Calculated properties

Formula	Case	Theory	Remark	Core-level C 1s binding-energy shift (relative to C bonded to H, 2 C and Hf in gaseous HfCp(NMe2)3) [eV]
OH-terminated α-cristobalite SiO2(101) bearing 4.9 single Si–OH groups per square nanometer	C atom (in C9H17HfN2; bonded to H, 2 C and Hf; one of 5 alike) of the adsorbed product of the step O-H* + HfCp(NMe2)3 → O-Hf(C5H5)(NMe2)2* + HNMe2, coverage 0.61 per nm²	HSE06 ΔSCF on r2SCAN+rVV10 geometries	not checked against measurements; the product may have lower forms	0.37